Computed values

crystal & space group & functional & mean atomic volume [Å³ per atom] \\
\hline
Nb3Ru4Cu & I4/mmm & PET-MAD-S 1.6 (machine-learned potential) & 15 \\